Computed values

solid Sc(C7H9O2)3 (C7H9O2 has SMILES CC(=O)C1=C([O-])CCC1), molecular crystal, space group P21/c, Z = 4 in the primitive cell, hypothetical structure based on the Al analogue by rev-vdW-DF2 -> ⟨Sc–O⟩ 2.105 Å, shortest O···H contact between neighbouring molecules 2.26 Å, shortest C···H contact between neighbouring molecules 2.53 Å, shortest H···H contact between neighboring molecules 2.20 Å